Q: What does r²SCAN with the RPA's correction give for a neutral N-site vacancy in wurtzite-derived Mg2PN3?
A: The energy of a vacancy of N with the RPA's correction is 4.45 eV.

Task: estimate the r2SCAN meta-GGA result for a (11-20)-oriented surface of V2Cu3Sb4 (P63/mmc).
Answer: adsorption energy of H2O by r2SCAN -0.85 eV, adsorption energy of NH3 by r2SCAN -1.25 eV and adsorption energy of H2O less that of NH3 by r2SCAN 0.393 eV

Task: estimate the r2SCAN meta-GGA result for Zr6F (R-3) (no spin).
Answer: formation energy -0.61 eV/atom

Task: estimate the r2SCAN meta-GGA result for FeIr7 (P4/mmm).
Answer: formation energy -0.05 eV/atom

Q: What does r2SCAN meta-GGA give for a neutral Al vacancy in double perovskite Sr2AlTaO6 (Fm-3m) (Al-rich)?
A: The formation energy is 13.63 eV.

Measurements on LaNiAsO (P4/nmm) find a band gap of 0 eV (ZrCuSiAs type, a metal, no gap).
Q: What does HSE06 hybrid DFT give for LaNiAsO (P4/nmm)?
A: The calculated band gap is 0.00 eV.

Q: What does a hydrogen-like model (on r²SCAN's band mass) give for Si replacing Ga in BaGa4O7 (C2/c) (remark: a hydrogen-like estimate)?
A: The defect's donor level by HSE06, below the conduction-band bottom is 0.06 eV and the defect's deepest level by HSE06, from the nearer band edge is 0.06 eV.

Task: estimate the r2SCAN meta-GGA result for the (11-22) surface of CaSmGa (P63/mmc).
Answer: work function 2.72 eV